Simulation summary

a free-standing (001) film of 6 cation layers cut from tetragonal (P42/nmc) HfO2, indexed on a 3.6 × 3.6 × 5.2 Å cell, at -3% biaxial strain, bare by r2SCAN+rVV10 (remark: not checked against measurements) => specific surface energy (mean of both faces, relative to the equally strained crystal) 1.68 J/m², energy relative to the unstrained bulk monoclinic (P21/c) phase 670.0 meV per cation, E_bulk(parent crystal, same strain) − E_bulk(monoclinic P21/c, unstrained) 251.5 meV per cation, absolute value of the vacuum-level discontinuity across the film 0.00 eV
free-standing ZrO₂ slab (parent phase: tetragonal P42/nmc, orientation: (101), cation layers: 4), Miller indices referred to a 3.6 × 3.6 × 5.2 Å cell, clean surface by LDA on r2SCAN+rVV10 geometries (remark: not checked against measurements) => specific surface energy (mean of both faces) 1.41 J/m², ΔE vs. bulk monoclinic (P21/c) 554.9 meV per cation, energy of the parent bulk crystal relative to the bulk monoclinic (P21/c) phase 54.7 meV per cation, absolute value of the vacuum-level discontinuity across the film 0.00 eV
free-standing Hf₀.₅Zr₀.₅O₂ slab (parent phase: tetragonal P42/nmc, orientation: (101), cation layers: 6), indexing cell: 3.6 × 3.6 × 5.2 Å, cation order: alternating Hf/Zr planes, surface cell: 1×2, adsorbates: none by one-shot HSE06 on r2SCAN+rVV10 orbitals and geometries (remark: not checked against measurements) => specific surface energy (mean of both faces) 1.14 J/m², ΔE vs. bulk monoclinic (P21/c) 393.3 meV per cation, energy of the parent bulk crystal relative to the bulk monoclinic (P21/c) phase 125.9 meV per cation
titanium mononitride (Fm-3m), (7 -1 1) free surface, miscut from (100), not reconstructed, second most favorable edge in PBEsol at the middle of the chemical potential range, most undercoordinated atom Ti with 3 neighbors, 0.5 N atoms per period short of the bulk-plus-terrace count by RPBE on rescaled PBEsol geometries (remark: not checked against measurements) => specific surface energy (chemical potentials midway between the pure elements' limits) 1.60 J/m²
freestanding anatase (I41/amd) TiO₂ (112) slab with 3 cation layers, clean surface by HSE06 on r2SCAN+rVV10 geometries (remark: not checked against measurements) => specific surface energy (mean of both faces) 0.84 J/m², absolute value of the vacuum-level discontinuity across the film 0.00 eV